Calculated properties

crystal & case & method & remark & E$_{seg}$^FS from substitutional bulk NiAl to the Ru fracture surface (negative = favorable) [eV] \\
\hline
W substituting for Al at the coincidence interface of NiAl(110) with Ru(0001) & one solute atom per 0.93 nm², matched at 8:15 surface cells, rotated by 30°, Ru strained by -0.2% and -2.2% & r²SCAN & not checked against measurements; an idealized interface, with no sites tried inside the Ru; the conductor would break within itself first & 1.85 \\